DFT results

## Co$_{2}$Fe$_{3}$ (space group C2/m, no. 12), +2.4% biaxial strain in the (001) plane, other dimensions held
PBEsol+DMFT results
max. long-lived d moment (PM state): 2.238 μB
max. instantaneous d moment: 2.601 μB

## Ta$_{2}$VMo (space group Fm$\bar{3}$m, no. 225)
MACE-MPA-0 (machine-learned potential) results
polycrystalline longitudinal elastic wave velocity v$_{l}$: 4.768 km s⁻¹
isotropic aggregate V$_{S}$: 2.024 km s⁻¹
Debye temperature from elastic constants: 267.6 K

## MgLaNi$_{2}$P$_{2}$ (space group P$\bar{3}$m1, no. 164)
PBEsol+DMFT results
max. long-lived d moment (PM state): 0.071 μB
max. instantaneous d moment: 0.950 μB
quasiparticle mass enhancement factor m*/m$_{b}$: 1.222

## Mg$_{2}$ScAg (space group P4mm, no. 99)
WC results
remark: doubtful: it includes the strain energy of another functional's geometry
heat of formation: -0.16 eV per atom